Compound & Space group & System & Theory & Result & observed \\
\hline
BaPd$_2$Zn & #166 & - & r2SCAN & density 7.376 g/cm³; mean distance to the nearest neighbour 2.759 Å; lattice constant a 4.449 Å; mean distance from the Zn site to its 6 nearest neighbours 2.612 Å & - \\
SrC2 & P42/mnm & - & r2SCAN+rVV10 & density 3.045 g/cm³; mean distance to the nearest neighbour 1.720 Å; lattice constant a 4.646 Å; lattice constant c 5.643 Å; mean distance from the Sr site to its 2 nearest neighbours 2.660 Å & SrC2 (I4/mmm): density = 3.19 g/cm³ (pycnometry) \\
HfSn3Zr4C2 & Fmmm & - & r2SCAN & density 7.702 g/cm³; mean distance to the nearest neighbour 2.440 Å; lattice constant a 8.663 Å; lattice constant b 8.948 Å; lattice constant c 10.27 Å; mean distance from the C site to its 6 nearest neighbours 2.324 Å & - \\
SO$_3$ & #52 & - & r2SCAN & density 3.946 g/cm³; mean distance to the nearest neighbour 1.631 Å; lattice constant a 4.341 Å; lattice constant b 4.259 Å; lattice constant c 7.290 Å; mean distance from the S site to its 6 nearest neighbours 1.679 Å & SO3 (phase not stated): density = 2.29 g/cm³ (298 K) \\
W3Pd & Pm-3n & - & r2SCAN & density 17.54 g/cm³; mean distance to the nearest neighbour 2.571 Å; lattice constant a 4.994 Å; mean distance from the W site to its 14 nearest neighbours 2.902 Å & - \\
Pb$_4$MgSe$_5$ & #166 & - & r2SCAN & density 7.488 g/cm³; mean distance to the nearest neighbour 2.999 Å; lattice constant a 4.260 Å; lattice constant c 52.83 Å; mean distance from the Pb site to its 6 nearest neighbours 3.073 Å & - \\
PdRhIn$_2$ & #123 & - & r2SCAN & density 10.75 g/cm³; mean distance to the nearest neighbour 2.795 Å; lattice constant a 3.160 Å; lattice constant c 6.793 Å; mean distance from the Rh site to its 8 nearest neighbours 2.784 Å & - \\
K$_2$ZrRuO$_6$ & #38 & - & r2SCAN & density 3.964 g/cm³; mean distance to the nearest neighbour 2.019 Å; lattice constant a 3.797 Å; lattice constant b 7.404 Å; lattice constant c 10.92 Å; mean distance from the Zr site to its first shell of neighbours 1.869 Å & - \\
α-quartz SiO2 & P3221 & - & PBEsol & density 2.578 g/cm³; mean distance to the nearest neighbour 1.621 Å; lattice constant a 4.958 Å; lattice constant c 5.453 Å; shortest distance from Si to another atom 1.621 Å & density = 2.65 g/cm³ (α-quartz (low quartz)), a = 4.91, c = 5.41 Å (quartz, powder, natural mineral in iron ore, XRD Rietveld refinement) \\
CaZrZnGa & #216 & - & r2SCAN & density 5.362 g/cm³; mean distance to the nearest neighbour 2.992 Å; lattice constant a 6.911 Å; mean distance from the Zr site to its 8 nearest neighbours 2.992 Å & - \\
MoNi$_2$Cu & #123 & - & PBEsol & density 9.746 g/cm³; mean distance to the nearest neighbour 2.507 Å; lattice constant a 2.600 Å; lattice constant c 6.977 Å; mean distance from the Ni site to its 12 nearest neighbours 2.557 Å & - \\
HfZrZnIn & P4mm & - & r2SCAN & density 9.433 g/cm³; mean distance to the nearest neighbour 2.926 Å; lattice constant a 3.066 Å; lattice constant c 8.424 Å; mean distance from the Zr site to its 12 nearest neighbours 3.051 Å & - \\
YAlHfN$_2$ & #12 & - & r2SCAN+D3(BJ) & density 7.740 g/cm³; mean distance to the nearest neighbour 2.163 Å; lattice constant a 16.53 Å; lattice constant b 3.143 Å; lattice constant c 5.452 Å; β of the conventional cell 102.4 ° & - \\
NaAcPb2SeS3 & Immm, no. 71 & - & r2SCAN & density 6.294 g/cm³; mean distance to the nearest neighbour 2.988 Å; lattice constant a 5.994 Å; lattice constant b 6.094 Å; lattice constant c 12.13 Å; mean distance from S to its 6 nearest neighbours 3.020 Å & - \\
BaPt$_3$Ag$_2$ & #191 & - & r2SCAN & density 12.86 g/cm³; mean distance to the nearest neighbour 2.843 Å; lattice constant a 5.574 Å; lattice constant c 4.504 Å; mean distance from the Ag site to its 6 nearest neighbours 2.768 Å & - \\
cubic perovskite BaMoO$_3$ & - & +1.2% biaxial strain in the (001) plane & r2SCAN & density 6.992 g/cm³; mean distance to the nearest neighbour 2.189 Å; shortest distance from O to its first shell of neighbours 1.999 Å; longest distance from O to its first shell of neighbours 2.044 Å; strain normal to the (001) plane -0.991 % & unstrained BaMoO3 (cubic perovskite, Pm-3m): density = 7.08 g/cm³ (theoretical density) \\